alpha-magnesium(0001) slab
functional: DFT-r2SCAN
surface energy per unit area: 0.61 J m-2
observed: Mg (P63/mmc): mean surface energy 0.79 J/m²

Nb2W3Mo4 in I4/mmm, (105) surface
functional: DFT-r2SCAN
surface energy per unit area: 3.43 J m-2

Mg$_2$GaSbO$_6$(10-14) slab in R3
functional: DFT-r2SCAN
remark: may be polar
surface energy per unit area: 1.68 J m-2

MnAu3(BrO3)6 in P-1
functional: DFT-r2SCAN
V/N: 16.0 Å³ per atom

Pd$_2$Ag$_2$Al(110) slab in I4/mmm
functional: DFT-PBEsol
work function Φ: 4.58 eV

ordered Mg$_{0.5}$Zn$_{0.5}$Se(112) slab in P-4m2
functional: DFT-r2SCAN
remark: on (112), next to Se and Zn
r2SCAN H$_2$* dissociation barrier: 1.41 eV
dissociative adsorption barrier of gas-phase H$_2$ (r2SCAN): 1.286 eV
E$_{FS}$(H$_2$ dissociation, adjacent fragments, r²SCAN): 1.24 eV
TS energy for H$_2$ bond scission calculated with the r2SCAN meta-GGA: 1.29 eV

NiMnV$_4$O$_{12}$ in P-1
functional: r2SCAN+U
remark: the magnetic order is undecided
net spin moment: 0.00 Bohr magnetons per atom

GdPd2Si2 in I4/mmm, (103) surface
functional: DFT-r2SCAN
work function Φ: 4.14 eV